Computed values

Within DFT-PBE, InBN2 (R3m, No. 160) (remark: doubtful) is found to have a lowest optical phonon at the zone centre (negative if imaginary) of 106.2 cm⁻¹ and a mean electronic relative permittivity of 8.314.
MgMnZnN3 (magnesium manganese zinc nitride) (Cc, No. 9) was studied in PET-OMat-S (machine-learned potential), where its lowest optical phonon at the zone centre (negative if imaginary) equals 116.0 cm⁻¹.
PbSnO2 (lead tin oxide) (P4mm, No. 99) was studied in DFT (LDA), where its lowest optical phonon at the zone centre (negative if imaginary) equals 104.7 cm⁻¹.
Within MACE-MPA-0 (machine-learned potential), HfZr2SnO8 (hafnium zirconium tin oxide) (Amm2, No. 38) is found to have a lowest optical phonon at the zone centre (negative if imaginary) of -55.81 cm⁻¹.
HfZrTi2Se8 (hafnium zirconium titanium selenide) (Pmm2, No. 25) was studied in MACE-MPA-0+D3(BJ) (machine-learned potential), where its lowest optical phonon at the zone centre (negative if imaginary) equals -65.88 cm⁻¹.
Within PET-OMat-S (machine-learned potential), TaTi2NiSi4 (tantalum titanium nickel silicide) (Pm, No. 6) is found to have a lowest optical phonon at the zone centre (negative if imaginary) of 124.0 cm⁻¹.
Within DFT-PBE, wurtzite cadmium selenide (under biaxial strain of +0.75% in the (0001) plane) is found to have a lowest optical phonon at the zone centre (negative if imaginary) of 35.00 cm⁻¹.
A two-dimensional crystal of Mo3S4Se2 (+0.5% in-plane biaxial strain) was studied in GFN1-xTB (tight binding), where its lowest optical phonon at the zone centre (negative if imaginary) equals 86.77 cm⁻¹.
La2Au4GaSb (lanthanum gold gallium antimonide) (R-3m, No. 166) was studied in PET-MAD-S 1.6 (machine-learned potential), where its lowest optical phonon at the zone centre (negative if imaginary) equals 18.41 cm⁻¹.
Within DFT (LDA), cubic BZO is found to have a lowest optical phonon at the zone centre (negative if imaginary) of 101.2 cm⁻¹.
AgF (Pm-3m) (+2% biaxial strain in the (001) plane, other dimensions held) was studied in DFT (LDA), where its lowest optical phonon at the zone centre (negative if imaginary) equals 146.4 cm⁻¹.
Sn2CGe (Pmn21, No. 31) was studied in PET-OMAD-S (machine-learned potential), where its lowest optical phonon at the zone centre (negative if imaginary) equals 48.57 cm⁻¹.
Au2Mg intermetallic (I4/mmm, No. 139) was studied in MACE-MPA-0 (machine-learned potential), where its lowest optical phonon at the zone centre (negative if imaginary) equals 76.42 cm⁻¹.
Within DFT (r2SCAN), AlGa3P4 (P-43m) is found to have a lowest optical phonon at the zone centre (negative if imaginary) of 107.1 cm⁻¹.
Sc2Te2Se (I-4m2, No. 119) was studied in DFT (LDA), where its lowest optical phonon at the zone centre (negative if imaginary) equals -43.78 cm⁻¹.
Within DFT-PBEsol, Sn2Mg3As2O2 (I4/mmm, No. 139) is found to have a lowest optical phonon at the zone centre (negative if imaginary) of -151.5 cm⁻¹.
stannic oxide (P42/nmc, No. 137) was studied in vdW-DF-cx, where its lowest optical phonon at the zone centre (negative if imaginary) equals 74.96 cm⁻¹.
titanium(II) sulfide (P-6m2, No. 187) (uniaxial [0001] strain of -1%) was studied in DFT-PBEsol, where its lowest optical phonon at the zone centre (negative if imaginary) equals 354.8 cm⁻¹.
Al4P2AsSb (Pmm2, No. 25) (uniaxial [100] strain of +0.5%) was studied in DFT-PBE, where its lowest optical phonon at the zone centre (negative if imaginary) equals 71.77 cm⁻¹.
Within GFN1-xTB (tight binding), fluorite-type CoSi2 (Fm-3m) (+1% biaxial strain in the (001) plane) is found to have a lowest optical phonon at the zone centre (negative if imaginary) of 290.9 cm⁻¹.
B2 ruthenium aluminide (Pm-3m, No. 221) (under biaxial strain of +1.2% in the (001) plane) was studied in DFT-PBE, where its lowest optical phonon at the zone centre (negative if imaginary) equals 294.9 cm⁻¹.
delta1-molybdenum mononitride (under biaxial strain of +2.4% in the (0001) plane) was studied in PET-MAD-S 1.6 (machine-learned potential), where its lowest optical phonon at the zone centre (negative if imaginary) equals 314.4 cm⁻¹.
Within DFT-PBE, NbAlN2 (niobium aluminum nitride) (P-3m1, No. 164) (under biaxial strain of +1.2% in the (0001) plane) is found to have a lowest optical phonon at the zone centre (negative if imaginary) of 194.5 cm⁻¹.
Within r2SCAN+rVV10, ZrHf2SSe5 (P3m1) (-0.5% uniaxial strain along [0001]) is found to have a lowest optical phonon at the zone centre (negative if imaginary) of 18.95 cm⁻¹.
Within MACE-MPA-0 (machine-learned potential), Pb2ZnSSe2 (Cm, No. 8) is found to have a lowest optical phonon at the zone centre (negative if imaginary) of 33.41 cm⁻¹.
Within PET-OMat-S (machine-learned potential), gadolinia (P-3m1, No. 164) (same cell size and shape as Y2O3) is found to have a lowest optical phonon at the zone centre (negative if imaginary) of 103.4 cm⁻¹.
Ni2HgGe (Fm-3m) was studied in DFT-PBEsol, where its lowest optical phonon at the zone centre (negative if imaginary) equals 127.8 cm⁻¹.
CSi7 (P3m1, No. 156) was studied in DFT-PBEsol, where its lowest optical phonon at the zone centre (negative if imaginary) equals 77.01 cm⁻¹.
ScTaZnAs (scandium tantalum zinc arsenide) (Pmmn, No. 59) was studied in PET-OMAD-S (machine-learned potential), where its lowest optical phonon at the zone centre (negative if imaginary) equals -57.40 cm⁻¹.
Sn2GeSi (P3m1) was studied in GFN1-xTB (tight binding), where its lowest optical phonon at the zone centre (negative if imaginary) equals 25.53 cm⁻¹.
Within DFT-PBEsol, Sn2Ge3SiN8 (Cm, No. 8) (under biaxial strain of +1% in the (001) plane) is found to have a lowest optical phonon at the zone centre (negative if imaginary) of 122.3 cm⁻¹.
ordered Si0.5Ge0.5 (P-3m1, No. 164) (under biaxial strain of +4.5% in the (0001) plane) was studied in DFT-PBE, where its lowest optical phonon at the zone centre (negative if imaginary) equals 47.90 cm⁻¹.